First-principles data

Y2MoO6 in C2/c, interstitial Cu by r²SCAN, against HSE06's band edges → defect's donor level, below the conduction-band bottom 0.75 eV, defect's acceptor level, above the valence-band top 3.23 eV, defect's deepest level, from the nearer band edge 1.65 eV
Na3MoCl6 in P-31c by r²SCAN+U+rVV10 (remark: the magnetic order is undecided) → net moment 0.30 μB/atom